Simulation summary

## pyrite-type MgSe2 (Pa-3, #205), I_Se defect, 1 in 16
rSCAN results
net spin moment of the cell: 1 μB
largest spin moment on one atom: 0.400 μB

## ordered Sn0.5Ge0.5Si2N4 (Pm, #6), Ga_Si defect (site 3 of 4), 1 in 8
WC results
remark: doubtful: the moment doesn't fit the electron count, so bands are partly filled on this k-mesh
net spin moment of the cell: 0.670 μB
largest spin moment on one atom: 0.099 μB